Computed values

Within DFT (PBEsol), Ga₃Al₅N₇As in P3m1 is found to have a ΔHf of -0.91 eV/atom.
Within r2SCAN meta-GGA, Pt₅Al in P4/mmm is found to have a wavenumber of the lowest-lying optical phonon at the Brillouin zone centre (negative if imaginary) of 47.27 cm^-1.